Simulation summary

Calculations on scandium at the Σ9 (221)[11̄0] symmetric tilt grain boundary in bcc molybdenum (Mo substitutional site, 2.3 Å off the boundary plane, 1 solute/0.89 nm²) with r2SCAN (remark: this method missed its lab check) yield a ΔE_seg (bulk Mo substitutional reference, negative = exothermic segregation) of -0.32 eV.
With PBEsol, we obtain for interfacial Ru in the Mo(110)/Ta-TaN(0001) coincidence interface (Ta-terminated TaN, WC structure type) (one impurity atom per 1.05 nm², near-coincidence match of 15:14 surface cells, in-plane rotation 0.4°, misfit accommodated by straining TaN 1.4% and -0.7%) (remark: not checked against measurements; an idealized interface, with no sites tried inside the TaN) an E_seg,min (from a bulk Mo substitutional site, negative if bound) of -0.58 eV.
With r2SCAN, we obtain for Sc at the Mo(110)/TiN(111) coincidence interface with N-terminated TiN (most open Mo site substituted (one solute per 0.98 nm²), 14:13 commensurate cells, misorientation 0.8°, TiN strains 0.2% and -2.7%) (remark: not checked against measurements; an idealized interface, with no sites tried inside the TiN) a ΔE_seg (bulk Mo substitutional reference, negative = exothermic segregation) of -0.08 eV.
With r2SCAN, we obtain for Sn at the coincidence-site interface formed by Mo(110) and 3C-SiC(111) with Si termination (substitutional at the Mo site under greatest compression, 0.84 nm² per solute, 6:5 supercell matching, rotation 19.5°, in-plane strain in SiC of 2.3% and 0.2%) (remark: not checked against measurements; an idealized interface, with no sites tried inside the SiC) a ΔE_seg (bulk Mo substitutional reference, negative = exothermic segregation) of -0.06 eV.